First-principles data

| compound | case | method | remark | result |
|---|---|---|---|---|
| one Cl atom replacing one O atom in amorphous In-Ga-Zn oxide (In:Ga:Zn atomic ratio 1:1:2) | mean of 3 sites, defect anion surrounded by 1 In and 2 Zn, Fermi energy at the conduction band edge, with respect to 1/2 Cl$_2$ and 1/2 O$_2$ | HSE06 hybrid DFT | a learned potential made the glass; not checked against measurements | formation energy of the defect in the +1 charge state 1.67 eV |
| O_i in low-density a-InGaZnO$_4$ (ρ = 5.53 g/cm³) | peroxo site, q = 0 geometry: d(O–Ga) = 1.87 Å, d(O–Zn) = 1.95 Å, d(O′–Zn) = 1.96 and 2.19 Å, E$_F$ = E$_C$, vs. ½O$_2$ | HSE06 hybrid DFT | a learned potential made the glass; not checked against measurements, and a related check on crystals missed; one site in one model | formation energy of the defect in the -2 charge state -0.97 eV |
| CH$_3$CH$_2$CH$_2$CH surface species on C54-TiSi$_2$(131) with Si and Ti in the outermost layer (axis lengths a < b < c) | - | rev-vdW-DF2 | this method missed its lab check | E$_{form}$ using CH$_4$ gas and H$_2$ gas as references 1.83 eV |
| one Cl atom replacing one O atom in amorphous In-Ga-Zn oxide (In:Ga:Zn atomic ratio 10:1:1) | O site coordinated by one Zn (1.97 Å), two In (2.13, 2.21 Å) and one Ga (2.15 Å) in the pristine host, Fermi level at CBM, relative to ½Cl$_2$ and ½O$_2$ | HISS | a learned potential made the glass; not checked against measurements; one site in one model | formation energy of the defect in the +1 charge state 1.33 eV |